[r2SCAN meta-GGA] Zr at the Σ17(410)[001] STGB in fcc Cu, 0.79 nm² per solute atom (remark: only its sign was checked against measurements): solute-induced change in the work of separation per solute atom in the Rice-Wang model, lowest-energy site on either fracture surface (negative = embrittling) = 1.25 eV, solute-induced change in work of separation, with the solute at its most stable site on either fracture surface = 0.25 J/m²
[r2SCAN meta-GGA] H at the (11-23)[1-100] symmetric tilt grain boundary in hcp Ru, one solute atom per 0.83 nm² (remark: only its sign was checked against measurements; the host has moments that may be an artifact): solute-induced change in the work of separation per solute atom in the Rice-Wang model, solute staying where cleavage leaves it (negative = embrittling) = -0.78 eV, change in work of separation per unit area (solute left in its as-cleaved position) = -0.15 J/m²